{"compound": "CH4O2Se", "space_group": "No. 2", "method": "r²SCAN+D4", "density [g cm⁻³]": 2.58, "energy relative to competing phases [meV atom⁻¹]": 322}
{"compound": "(CH3N2S)(SCN)", "space_group": "P1", "method": "r²SCAN+D4", "enthalpy of formation [eV atom⁻¹]": 0.14}
{"compound": "Rb2AgYCl6", "space_group": "No. 225", "method": "r²SCAN+rVV10", "density [g cm⁻³]": 3.28, "energy relative to competing phases [meV atom⁻¹]": 28, "cohesive energy E_c [eV atom⁻¹]": 3.87}
{"compound": "TlHgF3", "space_group": "No. 221", "method": "PBE", "theoretical band gap E_g [eV]": 1.38}
{"compound": "Tl2Mn5Se6", "space_group": "No. 22", "method": "r2SCAN", "magnetization M [μB/atom]": 0.38}
{"compound": "LiCu3S2", "space_group": "No. 72", "method": "r²SCANh", "atomic volume [Å³/atom]": 17.9}
{"compound": "LiCaF3", "space_group": "No. 62", "method": "r2SCAN", "magnetization M [μB/atom]": 0.00}
{"compound": "BaCdSn", "space_group": "No. 12", "method": "r2SCAN", "magnetization M [μB/atom]": 0.00}